{"compound": "HfO2", "space_group": "Pca21", "system": "La on Hf's site, charge 0, spin 1/2, about C1 symmetry, nucleus: Hf with 7 O at 2.04 to 2.25 Å, 3.13 Å from the atom with the most spin", "method": "HSE06", "remark": "a lower, rearranged state exists; the electron may be partly the host's own; the isotropic part lacks core polarization", "¹⁷⁷Hf Fermi contact hyperfine interaction [MHz]": -6.74, "axial part (A∥ − A_iso)/2 of the ¹⁷⁷Hf hyperfine tensor [MHz]": -0.30}
{"compound": "zircon-type hafnium(IV) silicate", "system": "Al_Si-Y_Hf, charge -1, spin 1/2, about Cs symmetry, nucleus: Hf with 8 O at 2.02 to 2.30 Å, 4.47 Å from the atom with the most spin", "method": "HSE06", "remark": "the isotropic part lacks core polarization", "¹⁷⁷Hf Fermi contact hyperfine interaction [MHz]": -1.47, "axial part (A∥ − A_iso)/2 of the ¹⁷⁷Hf hyperfine tensor [MHz]": -0.05}
{"compound": "hafnium zirconate", "space_group": "No. 7", "system": "Ga_Hf-Sc_Hf, polar orthorhombic phase, Hf and Zr in alternate (001) planes, charge -1, spin 1/2, about C1 symmetry, nucleus: Hf with 7 O at 2.03 to 2.31 Å, 4.7 Å from the atom with the most spin", "method": "HSE06", "remark": "this charge is never the stable one; the isotropic part lacks core polarization", "¹⁷⁷Hf Fermi contact hyperfine interaction [MHz]": 3.75, "axial part (A∥ − A_iso)/2 of the ¹⁷⁷Hf hyperfine tensor [MHz]": 0.83}
{"compound": "α-aluminum(III) oxide", "system": "Hf_Al-Hf_Al, charge -1, spin 1/2, about Ci symmetry, nucleus: Hf with 6 O at 2.07 to 2.21 Å, part of the defect and with the most spin, mean of 2 alike", "method": "DD-PBE0 on HSE06 geometries", "remark": "hardly checked against measurements for such a metal; the orbital term is left out, and may be large; the isotropic part lacks core polarization", "¹⁷⁷Hf Fermi contact hyperfine interaction [MHz]": 14.5, "axial part (A∥ − A_iso)/2 of the ¹⁷⁷Hf hyperfine tensor [MHz]": -8.71}
{"compound": "wurtzite aluminium nitride", "space_group": "No. 186", "system": "Hf_Al defect, charge -1, spin 1, about Cs symmetry, nucleus: Hf with 5 N at 2.06 to 2.80 Å, part of the defect and with the most spin", "method": "r2SCAN on HSE06 geometries", "remark": "hardly checked against measurements for such a metal; the ground state is unsure; the orbital term is left out, and may be large; the isotropic part lacks core polarization", "¹⁷⁷Hf Fermi contact hyperfine interaction [MHz]": 90.0, "axial part (A∥ − A_iso)/2 of the ¹⁷⁷Hf hyperfine tensor [MHz]": 12.1}